Calculations on Ba2PtSe in P4/mmm with GGA-PBEsol (remark: without LO-TO splitting) yield a highest zone-center phonon of 133 cm-1.
Calculations on AsCaLi in I4/mmm, no. 139 with WC (remark: without LO-TO splitting) yield a highest zone-center phonon of 378 cm-1.